r²SCAN run on SrScGa₂ in P4/mmm, #123 finished: E_form = -0.52 eV atom⁻¹
r²SCAN run on CrB-type SrGe in Cmcm, #63 finished: Sr 4d partial density of states at the Fermi level per eV per Sr atom = 0.29, Ge 4s partial density of states at the Fermi level per eV per Ge atom = 0.029, Ge 4p partial density of states at the Fermi level per eV per Ge atom = 0.16
r²SCAN run on Ta₃GeC in Cmcm, #63 (remark: metallic, and in good metals electrons carry most of the heat) finished: Pugh's ductility index (B/G) = 2.02, longitudinal sound velocity = 5.31 km/s, transverse acoustic velocity = 2.90 km/s, mean sound speed = 3.23 km/s, Θ_D = 394 K, minimum lattice thermal conductivity κ_min = 1.0 W/m-K
r²SCAN run on CaMgTaN₃ in P2₁/m, #11 finished: average net Bader charge per Ca atom = 1.43 e, average net Bader charge per Mg atom = 1.72 e, average net Bader charge per Ta atom = 2.54 e, average net Bader charge per N atom = -1.89 e
r²SCAN run on Nd₁₁Ni₄In₉ in Cmmm, #65 finished: neodymium 5d occupation number per atom = 2.3, centroid of the occupied Nd 5d PDOS (E_F = 0) = -1.87 eV, nickel 3d occupation number per atom = 8.9, centroid of the occupied Ni 3d PDOS (E_F = 0) = -1.82 eV, indium 5s occupation number per atom = 1.2, centroid of the occupied In 5s PDOS (E_F = 0) = -5.64 eV
r²SCAN+U+rVV10 run on MoOF in P3m1 finished: molybdenum electric field gradient (V_zz) = 5.22 ×10²¹ V/m², EFG asymmetry parameter η at the Mo site = 0.00, Mo quadrupolar coupling constant C_Q (absolute value) = 2.78 MHz, highest Mo NQR frequency = 0.833 MHz, oxygen electric field gradient (V_zz) = -6.32 ×10²¹ V/m², EFG asymmetry parameter η at the O site = 0.00
r²SCAN run on Mg₄NiRh in P4/mmm, #123 finished: width of the hyperbolic frequency range = 0.00 eV, average interband contribution to Im(ε) in the 800–2500 nm range = 23
r²SCAN run on Y₂VCoSi₂C in Cm, #8 finished: Co quadrupolar coupling constant C_Q (absolute value) = 14.4 MHz, highest Co NQR frequency = 2.77 MHz, carbon electric field gradient (V_zz) = -2.64 ×10²¹ V/m², EFG asymmetry parameter η at the C site = 0.38
r²SCAN run on LaPdPt₄ in F4̄3m, #216 finished: volume-normalized absorption cross section of a small nanosphere in water (400–700 nm) = 15 μm²/μm³, volume-normalized absorption cross section of a small nanosphere in water (700–1350 nm) = 4.5 μm²/μm³
r²SCAN shifted to the HSE06 gap run on AgBiS₂ in I4₁/amd, #141 finished: ordinary refractive index at 589 nm = 4.24, n_c(589 nm) = 4.22
r²SCAN run on Au₃Zn in I4₁/acd, #142 finished: average Bader volume per Au atom = 18.4 Å³, average Bader volume per Zn atom = 11.2 Å³
r²SCAN run on Tl₂Cu₂TiS₄ in P4₂/mcm, #132 finished: VBM-referenced center of mass of the occupied Ti 3d partial DOS = -2.74 eV, sulfur 3p occupation number per atom = 4.7, VBM-referenced center of mass of the occupied S 3p partial DOS = -3.10 eV
r²SCAN run on Sc₂Zn₄Al₃ in Cmce, #64 finished: minimum zinc–aluminum bond distance d_min = 2.51 Å, minimum scandium–zinc bond distance d_min = 2.96 Å
r²SCAN+U+rVV10 run on Ti₂Te₂O₅F₅ in P2₁/m, #11 finished: E_form = -2.54 eV atom⁻¹
r²SCAN run on CaRh₂Sn₄ in Pnma, #62 finished: average Bader volume per Ca atom = 13.7 Å³, average Bader volume per Rh atom = 21.8 Å³, average Bader volume per Sn atom = 22.6 Å³
r²SCAN+rVV10 run on K₂GaCl₄F in P4/mmm, #123 finished: calculated VBM–CBM gap = 3.88 eV